First-principles data

crystal; method; unrelaxed work of separation W_sep [J/m2]; height of the monolayer above the substrate surface [Å]; WF of the contact [eV]; vacuum level change (sheet-covered minus bare surface) [eV]
Ta2Se/monolayer GaS contact; r²SCAN+rVV10; 0.290; 3.32; 3.78; 0.140